Calculated properties

[SevenNet-l3i5 (machine-learned potential)] Li2NiAlO4 (C2/m) (remark: without LO-TO splitting): ω_max(Γ) = 583 cm⁻¹
[PBE+D3(BJ)] Zn2InAl3O8 (R-3m), +1.2% shear strain between [1-100] and [0001]: effective mass of electrons = 0.30 m0
[PBEsol] Mg6S4SeTe (P3m1): effective mass of electrons = 0.23 m0
[PBEsol] Pb2InSbO6 (P4/mmm): ΔEf = -1.3 eV per atom
[PBE] InGa2AlO6 (Cm), +1.6% biaxial strain in the (001) plane (remark: doubtful): reciprocal of the direction-averaged inverse hole effective mass = 1.817 m0
[SevenNet-l3i5 (machine-learned potential)] MnCoPd3Cu3 (P-4m2): VRH shear modulus G = 44.78 GPa, Young's modulus E in the Hill approximation = 121.8 GPa, c11 = 180.0 GPa, c12 = 127.1 GPa, c13 = 127.2 GPa, c33 = 186.4 GPa
[PBE] rock-salt potassium chloride (Fm-3m): VRH shear modulus G = 9.25 GPa, Young's modulus E in the Hill approximation = 23.38 GPa, c11 = 36.74 GPa, c12 = 6.34 GPa, c44 = 6.56 GPa; vs expt.: shear modulus 9.5 GPa (rock salt, 295 K, Hill average from single-crystal elastic constants, ultrasonic pulse), Young's modulus 24 GPa (single crystal, 298 K, forged), C11 40.5 GPa (298 K, isothermal), C12 6.6 GPa (rocksalt), C44 6.3 GPa (NaCl type, single crystal, 298 K)
[HSE06@PBE] ZrSn3O8 (P2): computed band gap = 4.1 eV